At the r²SCAN level, orthorhombic Be2CaSi2O7 (Pmn2_1) shows a magnetic moment of 0.0 μ_B/atom.
According to r2SCAN+rVV10, tetragonal TlAsTe2 (I4_1md) has a magnetic moment of 0.0 μ_B/atom.